When Li2SmHoTe4 in P2/m, No. 10 is calculated with r²SCAN+rVV10, the formation energy is -1.52 eV per atom.